hybrid DFT (HSE06) gives the (110) surface of TaRuCoZn [F-43m] (8.5 Å film) a theoretical band gap of 0.0 eV.

DFT (LDA) predicts that the V(Ge)^× defect in Ni5GeSi [P4/mmm] (28-atom cell) has a density of states within about 0.4 eV of the Fermi level of 1.109 states/eV per atom.

PET-OMat-S (machine-learned potential) gives W2Ru6Si3Ge [I4mm] a bulk modulus of 258 GPa.

DFT-PBEsol gives Hf2PtGa2 [C2/m] a formation energy of -0.7 eV per atom.

DFT (r2SCAN) gives the (100) surface of VTaO5 [P4/n] (6.8 Å film) (remark: doubtful: it includes the strain energy of another functional's geometry) a surface energy of 0.7 J/m².

GFN1-xTB (tight binding) gives Mo2TiWS8 [Imm2] (remark: doubtful: it relaxed to a cell whose proportions differ from the given one's by over 8%) a density of states within about 0.4 eV of the Fermi level of 0.331 states/eV per atom.

mBEEF gives Al2Pt2Co2NbTi [C222] a density of states within about 0.4 eV of the Fermi level of 0.534 states/eV per atom, a spin polarisation near the Fermi level of 6.78 % and a largest spin moment on one atom of 1.309 μB.

HSE06+D3(BJ) gives the S(Hf)^× defect in PtNbHfS6 [P3m1] (36-atom cell) a density of states within about 0.4 eV of the Fermi level of 0.184 states/eV per atom.

DFT (r2SCAN) predicts that CSn3 [Pmmn] has a formation energy of 0.6 eV per atom.

DFT (r2SCAN) gives AuAgTa4 [P1] a volume of 18 Å³ per atom.

DFT (r2SCAN) predicts that In2Te [C2/m] (remark: doubtful: it includes the strain energy of another functional's geometry) has a formation energy of -0.3 eV per atom. In the lab, In2Te (phase not stated) shows a formation enthalpy of -19 kcal/mol (298 K).

hybrid DFT (HSE06) gives PtPd2Ge2 [Cmc21] (remark: doubtful: it includes the strain energy of another functional's geometry) a formation energy of -0.6 eV per atom.